Simulation summary

TaTi2Mo9 (Immm) | LDA (remark: doubtful: it includes the strain energy of another functional's geometry) | energy of mixing from TiMo3 and TaMo3 in the Immm structure -2.953 meV/atom